Calculated properties

rVV10 run on ZnCdN4F4 (C2/m, monoclinic) (remark: doubtful: the cell isn't fully relaxed) finished: electron effective mass = 0.81 m0
TASK run on ScInAlN3 (P3m1, trigonal) finished: electron effective mass = 0.61 m0
HSE06 run on Sr2AlVO6 (Fm-3m) (remark: doubtful) finished: electron effective mass = 1.26 m0
AK13 run on Cu2CdSiS3Se (Cm, monoclinic) finished: electron effective mass = 0.30 m0
r2SCAN run on Cd2SrBr6 (P-62m, hexagonal) finished: electron effective mass = 0.22 m0
LDA run on AsSCl (P63mc, hexagonal) finished: electron effective mass = 0.49 m0
BLYP+D4+SOC run on FrCu3S2 (P-3m1, trigonal) (remark: doubtful) finished: electron effective mass = 0.48 m0
LDA (VWN) run on RbBiTe2 (R-3m, rhombohedral) finished: electron effective mass = 0.13 m0
r2SCAN+D3(BJ) run on InSb3STe3Se2 (Cm, monoclinic) finished: electron effective mass = 0.22 m0
PBEsol run on KGaAsH (P3m1, trigonal) finished: electron effective mass = 0.08 m0
r2SCAN run on AgCuAlGaTe4 (I-4, tetragonal) (remark: doubtful) finished: electron effective mass = 0.09 m0
r2SCAN run on In3GaTeS3 (Pm, monoclinic) finished: electron effective mass = 0.38 m0
r2SCAN run on Au2TeS3 (Cc) finished: electron effective mass = 0.89 m0
optPBE-vdW run on HfSi2GeO8 (Cmm2, orthorhombic) finished: electron effective mass = 0.41 m0
LDA run on ordered Sc0.2Al0.8N (I-4m2, tetragonal) finished: electron effective mass = 0.46 m0
r2SCAN run on Zn8S6SeTe (R3m, rhombohedral) finished: electron effective mass = 0.17 m0